Simulation summary

r2SCAN+rVV10 predicts that the (221) facet of orthorhombic holmium aluminum sulfide (Ho$_{3}$AlS$_{6}$) in Cmc2$_{1}$ has an E$_{surf}$ of 0.8 J m⁻².
DFT (r2SCAN) predicts that the (101) facet of orthorhombic iron aluminum boride (Fe$_{3}$Al$_{2}$B$_{2}$) in Cmmm has an E$_{surf}$ of 1.9 J m⁻².
DFT (r2SCAN) predicts that tetragonal Fe-Co-Pt-Cu compound Fe$_{2}$CoPt$_{4}$Cu(103) in P4mm has an E$_{surf}$ of 1.9 J m⁻².
r2SCAN+rVV10 gives the (01-11) surface of Mg3SeS2 in P-3m1 an E$_{surf}$ of 0.8 J m⁻².
r2SCAN+rVV10 predicts that the (20-3) facet of monoclinic gadolinium sulfide (Gd$_{5}$S$_{7}$) in C2/m has an E$_{surf}$ of 0.9 J m⁻².
r2SCAN+rVV10 gives monoclinic BiSrO$_{3}$(10-1) an E$_{surf}$ of 0.9 J m⁻².
DFT (r2SCAN) gives hexagonal La-Zn compound LaZn$_{5}$(20-21) in P6/mmm an E$_{surf}$ of 1.1 J m⁻².
r2SCAN+rVV10 predicts that the (001) facet of cuprostibite (Cu$_{2}$Sb) has an E$_{surf}$ of 0.7 J m⁻².
DFT (r2SCAN) gives tetragonal SnGe$_{2}$O$_{6}$(101) in P4$_{2}$/mnm an E$_{surf}$ of 1.0 J m⁻².
DFT (r2SCAN) gives the (110) facet of orthorhombic potassium lead oxide (K$_{2}$PbO$_{3}$) in Cmc2$_{1}$ an E$_{surf}$ of 0.4 J m⁻².
DFT (r2SCAN) predicts that tetragonal Hf-Ni compound Hf$_{2}$Ni(332) in I4/mcm (spin polarisation off) has an E$_{surf}$ of 2.1 J m⁻².
DFT (r2SCAN) predicts that the (131) surface of LaAg4Si2 in Cmmm has an E$_{surf}$ of 1.0 J m⁻².
r2SCAN+rVV10 predicts that the (110) facet of monoclinic tin tungsten oxide (Sn$_{3}$WO$_{6}$) in C2/c (remark: perhaps lowered by a distortion) has an E$_{surf}$ of 0.4 J m⁻².
DFT (r2SCAN) predicts that orthorhombic GeO$_{2}$(111) in Fdd2 has an E$_{surf}$ of 0.6 J m⁻².
DFT (r2SCAN) predicts that monoclinic Ta-Ni-Cu compound Ta$_{2}$Ni$_{9}$Cu(010) in C2/m (spin polarisation off) has an E$_{surf}$ of 2.5 J m⁻².
DFT (r2SCAN) predicts that the (100) surface of Hf3ZrC4 in Pm-3m has an E$_{surf}$ of 1.8 J m⁻².
r2SCAN+rVV10 gives the (101) facet of orthorhombic barium cadmium oxide (BaCdO$_{2}$) in Pnma an E$_{surf}$ of 1.0 J m⁻².
DFT (r2SCAN) gives the (010) facet of monoclinic calcium neodymium niobium oxide (Ca$_{2}$NdNbO$_{6}$) in Pc an E$_{surf}$ of 1.1 J m⁻².
r2SCAN+D4 gives rhombohedral BiGeTe$_{3}$(0001) in R-3 an E$_{surf}$ of 0.1 J m⁻².
DFT (r2SCAN) gives the (20-21) facet of hexagonal scandium osmium germanide (ScOsGe) in P-62m an E$_{surf}$ of 2.0 J m⁻².
r2SCAN+rVV10 gives monoclinic As$_{2}$TeS$_{2}$(40-1) in C2/m an E$_{surf}$ of 0.3 J m⁻².
r2SCAN+rVV10 predicts that the (201) facet of cubic silver selenide (AgSe$_{2}$) in Pa-3 has an E$_{surf}$ of 0.6 J m⁻².
r2SCAN+rVV10 predicts that rhombohedral Bi(0001) has an E$_{surf}$ of 0.3 J m⁻². Experiment gives Bi (phase not stated) a mean surface energy of 0.5 J/m² (513 K).
DFT (r2SCAN) gives cubic Y-Cu-In compound YCu$_{4}$In(111) in F-43m an E$_{surf}$ of 1.6 J m⁻².
DFT (r2SCAN) gives the (101) surface of Al11O15N in P1 an E$_{surf}$ of 2.0 J m⁻².
DFT (r2SCAN) predicts that the (110) surface of ScZr4N in C2/c has an E$_{surf}$ of 1.8 J m⁻².
DFT (r2SCAN) predicts that the (311) facet of cubic nickel indium oxide (Ni$_{2}$InO$_{4}$) in Fd-3m has an E$_{surf}$ of 1.2 J m⁻².
DFT (r2SCAN) predicts that cubic Zn-Al compound ZnAl$_{3}$(221) in Pm-3m has an E$_{surf}$ of 0.9 J m⁻².
DFT (r2SCAN) gives hexagonal Na-Li-Sr-Cd compound NaLi$_{3}$Sr$_{2}$Cd$_{12}$(10-11) in P-6m2 an E$_{surf}$ of 0.6 J m⁻².
DFT (r2SCAN) gives the (110) surface of La11Ru4Cd9 in Cmmm an E$_{surf}$ of 0.8 J m⁻².
DFT (r2SCAN) predicts that rhombohedral Sc-Cu compound Sc$_{2}$Cu$_{17}$(12-32) in R-3m has an E$_{surf}$ of 1.6 J m⁻².
DFT (r2SCAN) predicts that rhombohedral GaSr$_{2}$SbO$_{6}$(2-1-13) in R-3 has an E$_{surf}$ of 1.5 J m⁻².